{"compound": "MFM capacitor at V = 0 (film: Pca21 Hf0.5Zr0.5O2 (001), both electrodes: TiN (111) with Ti termination)", "system": "8 cation planes thick, ordered alloy, rock-salt TiN strained to fit the film, single domain, polarization counted from cubic fluorite, with Ge in place of all the outermost cations at its top interface, polarized toward the top interface, at the interface that the polarization points toward", "method": "r2SCAN+rVV10", "remark": "not checked against measurements; an interface reacted; the film reconstructed here", "vertical distance between the outermost film cations and the electrode's surface plane [Å]": 2.71, "rumpling of the electrode's first atomic plane [Å]": 0.22, "Bader charge per unit area of the electrode half nearer the interface [e/nm²]": 10.28, "average net Bader charge of the outermost O in the film [e]": -1.26, "maximum height of the film's O atoms above its outermost cation plane [Å]": 1.81}